First-principles data

BaCaIrAgN (Imma) (+1% biaxial strain in the (001) plane, other dimensions held) was studied in DFT-r2SCAN, where its softest optical mode frequency at q = 0 (negative if unstable) equals 16.44 cm-1. TaTiRu4Rh2 (P4/mmm) was studied in DFT-r2SCAN, where its E_f equals -0.36 eV atom⁻¹.